{"compound": "fluorite-type PtSn2", "method": "PET-OMat-S (machine-learned potential)", "longitudinal speed of sound in a polycrystal [km/s]": 3.105, "transverse speed of sound in a polycrystal [km/s]": 0.682, "elastic Debye temperature [K]": 81.16}